compound & case & functional & remark & core-level C 1s binding energy (from the vacuum level of the adsorbate-free surface, calibrated to one measured line) [eV] \\
\hline
α-cristobalite SiO2(101) with 4.9 single silanols per nm² & C atom (in C10H24N3W; bonded to 3 H and C; one of 6 alike) of the adsorbed product of the step O-H* + W(NtBu)2(NMe2)2 → O-W(NtBu)2(NMe2)* + HNMe2, coverage 0.61 per nm² & HSE06 ΔSCF on r2SCAN+rVV10 geometries & its lab check passed, but had no case like this; the product may have lower forms & 289.89 \\